Computed values

- Bi3Ru3O11 (space group Pn-3): DFT (r2SCAN) ρ 9.10 g/cc; vs lab value: density 8.8 g/cm³ (Bi3GaSb2O11 type, directly measured, not X-ray density)
- Pd5CuAg2 (space group I4/mmm): DFT (r2SCAN) (remark: elastically unstable) ρ 11.1 g/cc
- CaSnGeO5 (space group C2/c): DFT (r2SCAN) (remark: elastically unstable) ρ 5.03 g/cc
- Ba2Au4In3Sn (space group P-4m2): DFT (r2SCAN) ρ 9.59 g/cc
- low-temperature covellite (CuS): DFT (r2SCAN) ρ 4.74 g/cc; vs lab value: CuS (P63/mmc): density 4.68 g/cm³
- MgCrIn5 (space group P4/mmm): DFT (r2SCAN) ρ 6.49 g/cc
- PuIn (space group P4/mmm): DFT (r2SCAN) ρ 11.5 g/cc
- Rb3PaS8 (space group I-42m): r2SCAN+rVV10 ρ 3.54 g/cc
- ZrV5P3 (space group P21/m): DFT (r2SCAN) ρ 5.96 g/cc
- Ca2AlTiO6 (space group C2/m): DFT (r2SCAN) ρ 3.87 g/cc
- Sc2Zn3Ge (space group Fmmm): DFT (r2SCAN) ρ 5.81 g/cc
- SrPtZnGe2 (space group I-4m2): DFT (r2SCAN) ρ 8.31 g/cc
- KZnGaF6 (space group Imma): DFT (r2SCAN) ρ 3.60 g/cc
- BaAuSe3 (space group P21/m): r2SCAN+rVV10 (remark: elastically unstable) ρ 6.22 g/cc
- SrCuAgSn2 (space group I-4m2): DFT (r2SCAN) ρ 6.82 g/cc
- SiSeS (space group Ima2): r2SCAN+rVV10 ρ 2.91 g/cc; vs lab value: SiSeS (phase not stated): density 2.63 g/cm³ (orthorhombic, shock-synthesised)
- FeNi3Pt4 (space group I4/mmm): DFT (r2SCAN) ρ 15.8 g/cc
- La3YMg2 (space group P2/m): DFT (r2SCAN) ρ 4.61 g/cc
- Sc5Te4 (space group I4/m): r2SCAN+rVV10 (remark: elastically unstable) ρ 5.08 g/cc
- CaZnGa6 (space group P4/mmm): DFT (r2SCAN) ρ 5.68 g/cc
- MnRhSbO6 (space group P-31c): r2SCAN+U ρ 6.38 g/cc
- Mg2GaSn3 (space group P4/mmm): DFT (r2SCAN) (remark: elastically unstable) ρ 5.61 g/cc
- SrAuZnSn2 (space group I-4m2): DFT (r2SCAN) ρ 7.82 g/cc
- CrGePO (space group P4/nmm): DFT (r2SCAN) ρ 4.12 g/cc
- Ba3IrO5 (space group Immm): DFT (r2SCAN) ρ 7.57 g/cc
- robinsonite (Pb4Sb6S13): r2SCAN+rVV10 ρ 5.77 g/cc; vs lab value: density 5.743 g/cm³ (robinsonite, monoclinic, X-ray density)
- KCuAlF6 (space group Pnma): DFT (r2SCAN) (remark: elastically unstable) ρ 3.56 g/cc
- SrY2Rh9 (space group R-3m): DFT (r2SCAN) ρ 9.47 g/cc
- SiO2 (space group Cmc21): DFT (r2SCAN) ρ 1.94 g/cc; vs lab value: SiO2 (hexagonal quartz-like): density 2.65 g/cm³
- LuPuO4 (space group P4/mmm): DFT (r2SCAN) ρ 11 g/cc
- HfIr2Zn (space group P4/mmm): DFT (r2SCAN) (remark: elastically unstable) ρ 16.9 g/cc
- 2H-BaCoO3: r2SCAN+U ρ 6.13 g/cc; vs lab value: density 6.1 g/cm³ (BaNiO3 type)